{"compound": "filled skutterudite CeOs4P12", "method": "r2SCAN meta-GGA", "density [g/cm³]": 7.98, "energy above competing phases [meV/atom]": -22, "cohesive energy [eV/atom]": 5.25}
{"compound": "RbAuH2", "space_group": "I4/mcm", "method": "r²SCAN+rVV10", "density [g/cm³]": 6.33, "energy above competing phases [meV/atom]": -123}
{"compound": "NaGaTe2", "space_group": "I-42d", "method": "r2SCAN meta-GGA", "density [g/cm³]": 4.26, "energy above competing phases [meV/atom]": 5, "cohesive energy [eV/atom]": 2.83}
{"compound": "HfZr2B2C2", "space_group": "R-3m", "method": "r2SCAN meta-GGA", "density [g/cm³]": 8.22, "energy above competing phases [meV/atom]": 34, "cohesive energy [eV/atom]": 7.50, "states at Fermi level [per eV per atom]": 0.15}